Calculated properties

| compound | symmetry | method | formation energy from the elements [eV per atom] |
|---|---|---|---|
| RbNbWO6 | P4_1 | r²SCAN | -2.62 |